First-principles data

Compound & Symmetry & System & Theory & Lattice constant a [Å] & Lattice constant b [Å] & Lattice constant c [Å] \\
\hline
La1 Rh1 & Cmcm & setting with a shortest and b longest & DFT (r2SCAN) & 3.972 & 11.518 & 4.130 \\